Simulation summary

SiBrCl3* → SiBrCl2* + Cl* on the Si/Ti-terminated C54-TiSi2(131) surface (lattice parameters a < b < c); r2SCAN+rVV10//rev-vdW-DF2 (remark: the same calculation in rev-vdW-DF2 missed its lab check); ETS − EIS, with the adsorbed reactant as initial state: 0.13 eV; TS energy vs. gas-phase reactant: -0.79 eV